* IrTi(010) in Cmcm, 8.2 Å thick film: HSE06 computed bandgap 0.0 eV; vs experimental value: bulk IrTi (phase not stated): band gap 0 eV (a metal, no gap)
* RuY$_{2}$Ca, slab model of the (110) surface, about 10 Å thick, orientation given in the ordered crystal's axes, with strontium in place of the outermost calcium: r2SCAN vacuum work function 2.9 eV